Calculated properties

H3C–Si–O–Si(NH)–SH dimers by DFT (PBE) → E_strain + E_steric 1.12 eV per dimer